{"formula": "W4C3Si", "sg": "P63/mmc, no. 194", "xc": "r2SCAN", "a [Å]": 3.082, "c-axis length [Å]": 22.51}
{"formula": "Ga3Al3As4Sb2", "sg": "Pmm2, no. 25", "case": "neutral aluminum self-interstitial, 24-site supercell, all Δμ = 0 relative to the elemental phases", "xc": "LDA", "remark": "doubtful: it includes the strain energy of another functional's geometry", "formation energy E_f [eV]": 2.1}
{"formula": "V5Mn6Ge", "sg": "Cmmm, no. 65", "xc": "r2SCAN", "remark": "doubtful", "magnetic moment per atom [μB per atom]": 0.4}
{"formula": "Cd2HgSe3", "sg": "R3, no. 146", "case": "indium-for-cadmium substitution (site 1 of 2), 1 out of 8", "xc": "r2SCAN", "a [Å]": 7.601, "c-axis length [Å]": 21.25, "mean dopant–neighbour distance over the 4 closest atoms [Å]": 2.649, "atomic volume change ΔΩ/Ω0 [%]": 1.491}
{"formula": "Cs2Mn3Se4", "sg": "Ibam", "case": "neutral Mn interstitial, 36-atom cell, from the pure elements", "xc": "LDA", "remark": "not the ground state; doubtful: it includes the strain energy of another functional's geometry", "formation energy E_f [eV]": 1.4}
{"formula": "MnAs2F12", "sg": "P-1, no. 2", "case": "2D sheet, 1-layer slab", "xc": "HSE06", "remark": "doubtful: it includes the strain energy of another functional's geometry", "E_form [eV per atom]": -2.4}
{"formula": "SrRh2Zn (10-10) surface", "sg": "R-3m, no. 166", "case": "t_film = 7.6 Å", "xc": "r²SCAN+D3(BJ)-ATM", "electronic DOS in a window of about ±0.2 eV centered on the Fermi energy [states/eV per atom]": 0.969}
{"formula": "ZrV2O7", "sg": "Pa-3", "case": "Ga substituting for Zr, 1 in 4", "xc": "r2SCAN", "net μ_spin per cell [μB]": 1, "largest on-site spin moment [μB]": 0.103}
{"formula": "HfZr2S6", "case": "2D sheet", "xc": "HSE12s", "computed max. energy gap near EF [eV]": 2.101, "computed gap between the highest occupied and lowest unoccupied levels [eV]": 2.101}
{"formula": "CuBiSeTe", "sg": "R-3m, no. 166", "case": "2D sheet, 1-layer slab", "xc": "SevenNet-0+D3(BJ) (machine-learned potential)", "cleaving energy [J/m^2]": 0.4}
{"formula": "SnGe2SiTe5S3", "sg": "P1", "xc": "MACE-MPA-0+D3(BJ) (machine-learned potential)", "shear sound speed (polycrystalline) [km s⁻¹]": 1.584, "Debye characteristic temperature from elastic data [K]": 171.0}
{"formula": "Ag2Cu2TeO6", "sg": "C2/m, no. 12", "xc": "r2SCAN", "remark": "not the ground state", "shortest interatomic distance d_min [Å]": 1.942}
{"formula": "HfTiZr2S8", "sg": "C2, no. 5", "xc": "HSE06+D3", "median energy of optical excitations [eV]": 5.128, "enthalpy of mixing ΔH_mix from the C2/c end members HfZrS4 and TiZrS4 [meV/atom]": 4.574}
{"formula": "RbNaPb2As2 (11-20) surface", "sg": "P3m1, no. 156", "case": "t_film = 10.7 Å", "xc": "HISS", "computed minimum direct energy gap [eV]": 0.832}
{"formula": "HfZr2MoC4 (11-20) surface", "sg": "R3m, no. 160", "case": "t_film = 4.8 Å", "xc": "HSE06", "computed electronic band gap [eV]": 0.0}
{"formula": "Hf2ZrCoCu2Al3 (110) surface", "sg": "Amm2, no. 38", "case": "t_film = 5.6 Å", "xc": "r2SCAN", "surface energy [J/m^2]": 2.4}